{"formula": "baddeleyite (zirconium dioxide)", "case": "V_{O}–V_{Zr} complex, charge -3, spin 1/2, on the O site with 3 Zr at a mean 2.09 Å, about C1 symmetry, nucleus: Zr with 6 O at 2.05 to 2.27 Å, 3.43 Å from the atom with the most spin", "xc": "DD-PBE0 on HSE06 geometries", "remark": "not checked against measurements", "⁹¹Zr nuclear quadrupole coupling constant (NQCC) [MHz]": -49.5}